{"formula": "ordered Cd0.6Hg0.4Se0.8Te0.2", "sg": "R3m", "xc": "DFT-r2SCAN", "volume [Å³ per atom]": 30.3}
{"formula": "Y2O2Te", "sg": "I4/mmm", "xc": "DFT-r2SCAN", "lowest optical phonon at the zone centre (negative if imaginary) [cm⁻¹]": 66.36, "mean electronic relative permittivity": 6.297, "long-wavelength refractive index (mean over directions)": 2.509}
{"formula": "CoNiP", "sg": "P4/nmm", "case": "biaxially strained by +3% in the (100) plane", "xc": "DFT (LDA)", "calculated band gap [eV]": 0.00}
{"formula": "K3RbPbP2", "sg": "R3m", "xc": "DFT-r2SCAN", "volume [Å³ per atom]": 39.5}
{"formula": "Lu3PBi2", "sg": "P-3m1", "case": "biaxially strained by -1.5% in the (0001) plane", "xc": "DFT-r2SCAN", "strain normal to the (0001) plane [%]": 1.263}
{"formula": "KOsOBr4", "sg": "C2/m", "xc": "rev-vdW-DF2", "volume [Å³ per atom]": 25.2}
{"formula": "VIr4Ge3", "sg": "I4/mmm", "xc": "DFT-PBEsol", "net moment [μB per atom]": 0.18}
{"formula": "Ti2ZrRuN4", "sg": "P-6m2", "case": "under 6 GPa pressure", "xc": "r2SCAN+SOC", "calculated band gap [eV]": 0.00}
{"formula": "Rb2KAg3Sb2", "sg": "R-3m", "case": "biaxially strained by +1% in the (10-10) plane", "xc": "DFT-r2SCAN", "volume [Å³ per atom]": 33.7}
{"formula": "ordered Sr0.5Ca0.5Se2", "sg": "Imma", "xc": "SevenNet-l3i5 (machine-learned potential)", "highest zone-centre vibration of the computed cell [cm⁻¹]": 192.6, "energy relative to the C2/m order [meV/atom]": -0.771}
{"formula": "Fe3Se4", "sg": "Fd-3m", "xc": "PBEsol+DMFT", "remark": "not the ground state", "largest lasting moment of a d shell in the paramagnet [μB]": 2.690, "largest instantaneous moment of a d shell [μB]": 2.919}
{"formula": "AuCu3-type LaSn3", "xc": "MACE-MPA-0 (machine-learned potential)", "remark": "without LO-TO splitting", "top optical phonon [cm⁻¹]": 127}
{"formula": "ordered Cs0.5K0.5GeP", "sg": "P3m1", "xc": "DFT-PBEsol", "elastic constant C13 [GPa]": 20.35, "elastic constant C33 [GPa]": 64.32, "elastic constant C44 [GPa]": 23.96, "median energy of the optical transitions [eV]": 3.434, "Poisson's ratio (Hill average)": 0.233, "longitudinal speed of sound in a polycrystal [km/s]": 4.194}
{"formula": "Mg4Pb3S6Se", "sg": "R3m", "xc": "DFT-HSE06", "density [g/cm³]": 4.214, "mean distance to the nearest neighbour [Å]": 2.568, "lattice constant a [Å]": 4.125, "lattice constant c [Å]": 79.42, "mean distance from the Pb site to its 4 nearest neighbours [Å]": 2.853}
{"formula": "Zr8C4O", "sg": "P-4m2", "case": "(001)-plane biaxial strain: +1.5%, cell clamped out of plane", "xc": "WC", "calculated band gap [eV]": 0.00}
{"formula": "ordered Ta0.5Nb0.5As", "sg": "Imm2", "case": "biaxially strained by -2.4% in the (001) plane", "xc": "PBEsol+DMFT", "largest lasting moment of a d shell in the paramagnet [μB]": 0.020, "largest instantaneous moment of a d shell [μB]": 1.724, "mass enhancement of the quasiparticles": 1.049}
{"formula": "Pd2Sn", "sg": "P63/mmc", "xc": "RPA@r2SCAN", "energy of formation [eV per atom]": -0.59}
{"formula": "ZrSn3SSe7", "sg": "Cm", "xc": "r2SCAN+rVV10", "energy of formation [eV per atom]": -0.71}
{"formula": "MgAu4In2", "sg": "I4/mmm", "xc": "DFT-HSE06", "density of states within about 0.2 eV of the Fermi level [states/eV per atom]": 0.267}
{"formula": "LiScSe2", "sg": "P3m1", "xc": "DFT-PBEsol", "density [g/cm³]": 3.982, "mean distance to the nearest neighbour [Å]": 2.549, "lattice constant a [Å]": 3.855, "lattice constant c [Å]": 6.800, "mean distance from the Li site to its 4 nearest neighbours [Å]": 2.542}
{"formula": "V3Mo2", "sg": "R-3m", "case": "+3% uniaxial strain along [11-20]", "xc": "DFT-r2SCAN", "mean transverse strain [%]": -1.205}
{"formula": "NiRhF6", "sg": "P-31c", "xc": "DFT-HSE06", "largest spin moment on one atom [μB]": 1.790}
{"formula": "In5Al2N3Sb4", "sg": "R3m", "xc": "MS1", "remark": "doubtful: it includes the strain energy of another functional's geometry", "energy of formation [eV per atom]": 0.25}
{"formula": "NaCdPbSb", "sg": "F-43m", "xc": "LAK", "volume [Å³ per atom]": 30.8}
{"formula": "ordered In0.4Al0.6P0.8Sb0.2", "sg": "Cm", "xc": "rSCAN", "calculated smallest direct gap [eV]": 1.693}
{"formula": "V6C3P", "sg": "R3", "xc": "DFT-r2SCAN", "volume [Å³ per atom]": 11.1}
{"formula": "inverse perovskite Sc3InN", "xc": "DFT-HSE06", "Poisson's ratio (Hill average)": 0.183, "longitudinal speed of sound in a polycrystal [km/s]": 6.918, "transverse speed of sound in a polycrystal [km/s]": 4.311, "elastic Debye temperature [K]": 543.6}
{"formula": "VZnBi", "sg": "I4/mmm", "xc": "vdW-DF-cx", "calculated band gap [eV]": 0.00}
{"formula": "Ta11Cr", "sg": "Cmmm", "case": "under 12 GPa pressure", "xc": "DFT-PBEsol", "volume [Å³ per atom]": 16.3}
{"formula": "Ba2ScBiO6", "sg": "Fm-3m", "xc": "LAK", "energy of formation [eV per atom]": -2.70}
{"formula": "MgCu2TiTe4", "sg": "Amm2", "xc": "DFT-PBEsol", "volume [Å³ per atom]": 28.0}
{"formula": "Hf5Mn3", "sg": "P4/mmm", "xc": "DFT-PBEsol", "energy of formation [eV per atom]": -0.10}